First-principles data

[DFT (r2SCAN)] a-InGaZnO4 (low density, 4.75 g/cc), O atom (neighbours Zn at 1.88 Å (which has 3 O), Zn at 1.94 Å (4 O), In at 2.12 Å (4 O); 2.99 Å from the defect) at an O vacancy (charge +1; the missing O was bonded to 3 In; nearest metals In at 2.2 Å, In at 2.3 Å, In at 3.0 Å, Zn at 3.2 Å and In at 3.7 Å) (remark: a learned potential made the glass; this form is never the stable one in HSE06): net s spin on the atom (in its PAW sphere) = 0.008 electrons, net p spin on the atom (in its PAW sphere) = 0.035 electrons